{"compound": "HfNb2O9Pb3", "space_group": "Cmmm, orthorhombic", "method": "MACE-MPA-0 (machine-learned potential)", "lowest zone-centre optic mode frequency (negative when imaginary) [cm^-1]": -60.10}
{"compound": "hexagonal B2Ti", "system": "biaxially strained by -1% in the (11-20) plane", "method": "PBEsol", "lowest zone-centre optic mode frequency (negative when imaginary) [cm^-1]": 531.9}
{"compound": "AgAl2Cu", "space_group": "P-6m2, hexagonal", "method": "LDA", "lowest zone-centre optic mode frequency (negative when imaginary) [cm^-1]": 76.62}
{"compound": "Cu2InScO4", "space_group": "P2/m", "method": "MACE-MPA-0+D3(BJ) (machine-learned potential)", "lowest zone-centre optic mode frequency (negative when imaginary) [cm^-1]": 68.13}
{"compound": "GeO2Pd", "space_group": "P4/mmm, tetragonal", "method": "PBEsol", "lowest zone-centre optic mode frequency (negative when imaginary) [cm^-1]": -300.1}
{"compound": "CsI2Li", "space_group": "P-3m1, trigonal", "method": "MACE-MPA-0 (machine-learned potential)", "lowest zone-centre optic mode frequency (negative when imaginary) [cm^-1]": 41.51}
{"compound": "Hf3Zr3N4", "space_group": "Cm", "method": "PET-OMat-S (machine-learned potential)", "lowest zone-centre optic mode frequency (negative when imaginary) [cm^-1]": 97.10}
{"compound": "MgO2Zn", "space_group": "P3m1, trigonal", "system": "under 10 GPa", "method": "PBEsol", "lowest zone-centre optic mode frequency (negative when imaginary) [cm^-1]": 129.6, "average high-frequency dielectric constant": 3.716, "static refractive index n(0) averaged over directions": 1.928}
{"compound": "Bi2VAsO8", "space_group": "I-4", "method": "PET-OMat-S (machine-learned potential)", "lowest zone-centre optic mode frequency (negative when imaginary) [cm^-1]": 69.50}
{"compound": "CaZn3O4", "space_group": "Pm", "method": "MACE-MPA-0 (machine-learned potential)", "lowest zone-centre optic mode frequency (negative when imaginary) [cm^-1]": 81.37}
{"compound": "Al3As3Ga2P2", "space_group": "R3m, rhombohedral", "method": "MACE-MPA-0+D3(BJ) (machine-learned potential)", "lowest zone-centre optic mode frequency (negative when imaginary) [cm^-1]": 50.59}
{"compound": "GaInSSe", "space_group": "R3m, rhombohedral", "system": "biaxially strained by +0.8% in the (0001) plane", "method": "PBE+D3(BJ)", "lowest zone-centre optic mode frequency (negative when imaginary) [cm^-1]": 50.64}
{"compound": "AsCuNa", "space_group": "P63/mmc, hexagonal", "method": "WC", "lowest zone-centre optic mode frequency (negative when imaginary) [cm^-1]": 46.60}
{"compound": "hexagonal-diamond Ge", "space_group": "P63/mmc, hexagonal", "method": "GFN1-xTB (tight binding)", "lowest zone-centre optic mode frequency (negative when imaginary) [cm^-1]": 48.79}
{"compound": "tetragonal BaO3Ti", "space_group": "P4mm, tetragonal", "system": "biaxially strained by +0.75% in the (001) plane", "method": "rigid-ion Morse (force field)", "remark": "doubtful", "lowest zone-centre optic mode frequency (negative when imaginary) [cm^-1]": 189.4}
{"compound": "In3AlGa2P6", "space_group": "P31m", "system": "+2% biaxial strain in the (0001) plane", "method": "PBEsol", "lowest zone-centre optic mode frequency (negative when imaginary) [cm^-1]": 63.86}
{"compound": "Ba2S3", "space_group": "I41md, tetragonal", "system": "under uniaxial strain of +3% in the [001] direction", "method": "PBEsol", "lowest zone-centre optic mode frequency (negative when imaginary) [cm^-1]": 32.12, "average high-frequency dielectric constant": 5.629, "static refractive index n(0) averaged over directions": 2.373}
{"compound": "GeSn", "space_group": "P63mc, hexagonal", "system": "biaxially strained by +2.4% in the (11-20) plane", "method": "GFN1-xTB (tight binding)", "lowest zone-centre optic mode frequency (negative when imaginary) [cm^-1]": 33.54}
{"compound": "MgO6Pb2Te", "space_group": "Fm-3m, cubic", "system": "biaxially strained by +1.5% in the (001) plane", "method": "r2SCAN", "lowest zone-centre optic mode frequency (negative when imaginary) [cm^-1]": -114.0}
{"compound": "As2S3", "system": "2D sheet, +1% in-plane uniaxial strain perpendicular to the shortest lattice vector", "method": "PBEsol", "lowest zone-centre optic mode frequency (negative when imaginary) [cm^-1]": 34.98}
{"compound": "WMoO6", "space_group": "P21", "method": "PET-MAD-S 1.6 (machine-learned potential)", "lowest zone-centre optic mode frequency (negative when imaginary) [cm^-1]": 71.18}
{"compound": "NiAs-type PbPt", "method": "PBE", "lowest zone-centre optic mode frequency (negative when imaginary) [cm^-1]": 69.89}
{"compound": "Ge2Sr", "space_group": "P-3m1, trigonal", "method": "PBEsol", "lowest zone-centre optic mode frequency (negative when imaginary) [cm^-1]": 121.6}
{"compound": "MoS4W", "space_group": "P-6m2, hexagonal", "system": "biaxially strained by +1.5% in the (0001) plane", "method": "PBE+D3(BJ)", "lowest zone-centre optic mode frequency (negative when imaginary) [cm^-1]": 31.50, "average high-frequency dielectric constant": 12.40}
{"compound": "BrCs2F", "space_group": "P4/mbm, tetragonal", "method": "SevenNet-0 (machine-learned potential)", "lowest zone-centre optic mode frequency (negative when imaginary) [cm^-1]": 24.49}
{"compound": "InGaP2", "space_group": "P3m1", "system": "-4.5% biaxial strain in the (0001) plane", "method": "MACE-MPA-0+D3(BJ) (machine-learned potential)", "lowest zone-centre optic mode frequency (negative when imaginary) [cm^-1]": 38.90}
{"compound": "LuO7Si2Y", "space_group": "C2, monoclinic", "method": "MACE-MPA-0+D3(BJ) (machine-learned potential)", "lowest zone-centre optic mode frequency (negative when imaginary) [cm^-1]": 100.2}
{"compound": "AsGaIn2N2", "space_group": "Imm2, orthorhombic", "method": "PET-OMAD-S (machine-learned potential)", "lowest zone-centre optic mode frequency (negative when imaginary) [cm^-1]": 74.29}
{"compound": "S2Ti", "space_group": "P-3m1, trigonal", "system": "biaxially strained by -3% in the (0001) plane", "method": "PBE+D3(BJ)", "lowest zone-centre optic mode frequency (negative when imaginary) [cm^-1]": 191.5}
{"compound": "O4Sn3Zn", "space_group": "I4mm, tetragonal", "method": "r2SCAN+rVV10", "lowest zone-centre optic mode frequency (negative when imaginary) [cm^-1]": 90.59}
{"compound": "CuMo3", "space_group": "R-3m, rhombohedral", "method": "SevenNet-0 (machine-learned potential)", "lowest zone-centre optic mode frequency (negative when imaginary) [cm^-1]": 47.45}
{"compound": "AlBi2O6Ti", "space_group": "R3, rhombohedral", "method": "MACE-MPA-0 (machine-learned potential)", "lowest zone-centre optic mode frequency (negative when imaginary) [cm^-1]": 72.37}